Computed values

Task: estimate the PBEsol result for kyanite (Al2SiO5).
Answer: electron band mass 0.40 m_0

Task: estimate the SCAN result for ordered MgSe0.125Te0.875 (Pmm2) (uniaxial [010] strain of +1.5%).
Answer: electron band mass 0.22 m_0

Q: What does GLLB-SC give for KNbO3 (P4mm) (-2% biaxial strain in the (110) plane) (remark: doubtful)?
A: The electron band mass is 0.54 m_0.

Q: What does GLLB-SC give for Ca2ScAgS4 (P2/m) (uniaxial [100] strain of +2.4%) (remark: doubtful)?
A: The electron band mass is 0.64 m_0.